Calculated properties

Task: estimate the rev-vdW-DF2 result for triclinic CaMgP2Te5Se (P1, no. 1).
Answer: effective mass of electrons 0.66 m₀

Task: estimate the r2SCAN result for tetragonal KRb3Cl8F4 (I4/mmm, no. 139).
Answer: effective mass of electrons 0.56 m₀

Task: estimate the PBEsol+D3 result for monoclinic CsLiPbSe2 (C2/m, no. 12).
Answer: effective mass of electrons 0.45 m₀

Q: What does TASK give for CsKNa2Mg4Bi4 (I4mm)?
A: The effective mass of electrons is 0.19 m₀.

Task: estimate the LDA result for orthorhombic CsRbTe3 (Cmc21, no. 36).
Answer: effective mass of electrons 0.53 m₀

Task: estimate the BLYP result for monoclinic CsAlTe2 (C2/c, no. 15).
Answer: effective mass of electrons 0.62 m₀

Q: What does PBEsol give for NaZnCdInS4 (Cm)?
A: The effective mass of electrons is 0.17 m₀.

Task: estimate the PBEsol result for Na4Ag2SbBi (Amm2) (remark: doubtful).
Answer: effective mass of electrons 0.22 m₀

Task: estimate the r2SCAN result for CsRb3Gd4Se8 (R-3m).
Answer: effective mass of electrons 0.52 m₀

Task: estimate the HLE16 result for rhombohedral Ir4As4TeSe3 (R3, no. 146).
Answer: effective mass of electrons 0.34 m₀

Task: estimate the r2SCAN result for monoclinic YLu3Sc4In2N10 (C2, no. 5) (remark: doubtful).
Answer: effective mass of electrons 0.40 m₀

Task: estimate the PBEsol result for tetragonal SrAg2Te2 (I4/mmm, no. 139).
Answer: effective mass of electrons 0.20 m₀

Task: estimate the PBEsol result for rhombohedral InAl3P3Sb (R3m, no. 160).
Answer: effective mass of electrons 0.33 m₀

Q: What does v2-sregTM give for Ba4Se3Te (Pmmm) (remark: doubtful)?
A: The effective mass of electrons is 0.41 m₀.

Task: estimate the PBEsol result for Pb3Zn2S2Te3 (Cm) (remark: doubtful).
Answer: effective mass of electrons 0.24 m₀

Task: estimate the MGGAC result for tetragonal InAl4Sb5 (I-4m2, no. 119) (remark: doubtful).
Answer: effective mass of electrons 0.33 m₀

Task: estimate the GAM result for monoclinic CdGa4P4Se (Cm, no. 8).
Answer: effective mass of electrons 0.14 m₀

Task: estimate the rSCAN result for tetragonal Pb2Ca2SbBiS (I4mm, no. 107).
Answer: effective mass of electrons 0.26 m₀

Q: What does r2SCAN+D3(BJ) give for an isolated sheet of monoclinic Mo2Se3Te (C2/m, no. 12) (2 layers)?
A: The effective mass of electrons is 0.65 m₀.

Q: What does TASK give for monoclinic Pb3SSe2 (P21/m, no. 11) (remark: doubtful)?
A: The effective mass of electrons is 0.19 m₀.

Task: estimate the PBEsol result for tetragonal LiAgHgBr4 (I-4, no. 82).
Answer: effective mass of electrons 0.30 m₀

Task: estimate the HLE16 result for triclinic C16N8H48Br3Cl (P1, no. 1).
Answer: effective mass of electrons 1.35 m₀

Task: estimate the r2SCAN result for orthorhombic Cu2SiSSe2 (Cmc21, no. 36).
Answer: effective mass of electrons 0.18 m₀

Task: estimate the PBEsol result for Cs4BiSbO5 (Cm) (remark: doubtful: two programs disagree under PBEsol).
Answer: effective mass of electrons 1.26 m₀

Q: What does TM give for BaSrTe2 (R-3m)?
A: The effective mass of electrons is 0.37 m₀.

Task: estimate the SCAN result for monoclinic Ba4Si2Te7S (Pm, no. 6).
Answer: effective mass of electrons 0.52 m₀

Task: estimate the PBEsol result for Sr4Zn4BiAs3F4 (I4mm).
Answer: effective mass of electrons 0.21 m₀

Task: estimate the rVV10 result for monoclinic Sr3CaS2Cl4 (Pm, no. 6) (remark: doubtful).
Answer: effective mass of electrons 0.71 m₀

Q: What does rVV10 give for monoclinic HfZr3Cl8 (Cm, no. 8) (remark: doubtful)?
A: The effective mass of electrons is 0.66 m₀.

Task: estimate the r2SCAN+D3(BJ)-ATM result for trigonal Sr3SSe2 (P-3m1, no. 164).
Answer: effective mass of electrons 0.40 m₀

Q: What does HISS+SOC give for monoclinic SrLaCuSe3 (P21/m, no. 11)?
A: The effective mass of electrons is 0.46 m₀.

Q: What does rVV10 give for MgAl2Se4 (R-3m)?
A: The effective mass of electrons is 0.16 m₀.